hexagonal Cr2GeN (space group P63/mmc, hexagonal) / r²SCAN / atomic volume 11.8 A^3/atom
TiMo2TaSi4 (space group Pmm2), -1.2% biaxial strain in the (100) plane / GGA-PBEsol (remark: doubtful) / average DOS within approximately ±0.2 eV of the Fermi level 0.427 states/eV per atom / E(ε) − E(0) 3.838 meV atom⁻¹
hexagonal Mo4AlGeC2 (space group P-6m2, hexagonal), -2.4% biaxial strain in the (10-10) plane / HSEsol / theoretical band gap 0.00 eV
tetragonal CaRuAs (space group P4/nmm, tetragonal), on the lattice of BaRuAs / rVV10 / mean NN distance 2.733 Å / ⟨d⟩ from the Ca site to its 8 NNs 3.165 Å
orthorhombic Si2CN4 (space group Aea2, orthorhombic), -4.5% biaxial strain in the (010) plane / mBEEF / theoretical band gap 5.09 eV
rhombohedral PbFe2ZrO6 (space group R32, rhombohedral) / SevenNet-0 (machine-learned potential) / atomic volume 12.1 A^3/atom
tetragonal Gd2Pt5Si2 (space group P4/mmm, tetragonal) / GGA-PBEsol / polycrystalline transverse sound velocity 1.996 km s⁻¹ / elastic Debye temperature θD 259.7 K
rhombohedral CsBiSe2 (space group R3m, rhombohedral) / HSE / theoretical minimum direct energy gap 1.976 eV / Voigt–Reuss–Hill shear modulus 17.78 GPa / VRH-averaged elastic modulus E 45.25 GPa / C11 55.90 GPa / C12 20.96 GPa / C13 20.42 GPa
monoclinic Ag9Cu (space group C2/m, monoclinic) / PET-OMat-S (machine-learned potential) / bulk modulus 90 GPa
PtSSe (space group P63mc) / rev-vdW-DF2 / Voigt–Reuss–Hill shear modulus 27.18 GPa / VRH-averaged elastic modulus E 68.70 GPa / C11 154.2 GPa / C12 57.86 GPa / C13 24.13 GPa
SiSn (space group Pm-3m) / WC (remark: doubtful: it includes the strain energy of another functional's geometry) / energy per atom referenced to the P3m1 structure 249.2 meV atom⁻¹
tetragonal PuOs2Sn2 (space group I4/mmm, tetragonal) / HSE (remark: doubtful: it relaxed to a cell whose proportions differ from the given one's by over 8%) / atomic volume 21.6 A^3/atom
trigonal MgLaFe2Sb2 (space group P-3m1, trigonal) / GGA-PBEsol (remark: doubtful) / cell parameter along the c axis 7.200 Å
monoclinic ordered Hf1.5Ti2.5C2SO (space group Pm, monoclinic) / GGA-PBEsol / average DOS within approximately ±0.4 eV of the Fermi level 0.383 states/eV per atom
monoclinic NaGaCl3Br (space group Cm, monoclinic) / r²SCAN / unit-cell edge length a 9.867 Å / length of lattice vector b 10.10 Å / cell parameter along the c axis 7.209 Å / D_calc 2.579 g/cm3 / mean NN distance 2.319 Å / β angle of the conventional unit cell 90.71 °
orthorhombic Ba2CuP2 (space group Cmc21, orthorhombic) / GGA-PBEsol / ΔHf -0.77 eV per atom
RbCrSe2 (space group R-3m) / HSE / theoretical band gap 1.77 eV
cubic TiIr2 (space group Fd-3m, cubic) / HSE / bulk modulus 283 GPa
orthorhombic Ba2HgAs2 (space group Cmc21, orthorhombic), -2.4% biaxial strain in the (001) plane / HSE / atomic volume 31.9 A^3/atom
Pb4Ge7C5 (space group Pm), at 10 GPa / vdW-DF-C09 / average DOS within approximately ±0.4 eV of the Fermi level 0.265 states/eV per atom
tetragonal Hf3FeRh2 (space group P4/mmm, tetragonal) / RPA@PBEsol (remark: doubtful: it includes the strain energy of another functional's geometry) / ΔHf -0.64 eV per atom
triclinic Zr3CrSi4C8 (space group P1, triclinic) / SevenNet-l3i5 (machine-learned potential) / ΔHf -0.06 eV per atom
orthorhombic ordered Ge0.5Sn0.5S0.25Te0.75 (space group Pmmm, orthorhombic) / PET-OMAD-S (machine-learned potential) / ΔHf -0.19 eV per atom
NbMoCo8Al2 (space group P3m1) / LDA / theoretical band gap 0.00 eV